First-principles data

Zr4SrTe8 (space group C2/m, No. 12), wavelength: 555, thickness: 200
functional: GGA-PBEsol
least plasma energy over polarisations: 0.51 eV
ratio of the second-greatest to the greatest of the three principal plasma energies: 0.97
reflectance at 555 nm: 23 %
plasmonic quality −ε1/ε2 at 555 nm: 0.00
lightness L*: 55.2
redness a*: -2

Ga9Ag2Mg3 (space group Immm, No. 71)
functional: r²SCAN
formation energy: -0.06 eV per atom

KNO3 (space group R3m)
functional: HSE
calculated least direct gap: 5.04 eV

zinc-blende ZnS (space group F-43m), temperature: 300
functional: r2SCAN+rVV10
lattice thermal conductivity along c at 300 K by the Boltzmann equation in r2SCAN: 38.61 W/(m K)
experimental value: thermal conductivity = 27 W/(m K) (m-ZnS grade)

SbAsSe3 (space group Pnma, No. 62)
functional: HSE06+D3
volume: 24.2 Å³ per atom

NaCl-type ZrAs, (100) facet
functional: r²SCAN
surface energy: 0.66 J/m²

ilmenite NaSbO3, temperature: 300
functional: HSE
lattice thermal conductivity along c at 300 K by the Boltzmann equation in HSE06: 3.14 W/(m K)

Tl3F5 (space group Pnma, No. 62), gap: G0W0, wavelength: 589, thickness: 500
functional: r2SCAN with independent particles and G0W0's gap, where absorption reaches 1 per μm
remark: 0.34 eV above the gap
photon energy at which absorption reaches 1 per μm: 5.03 eV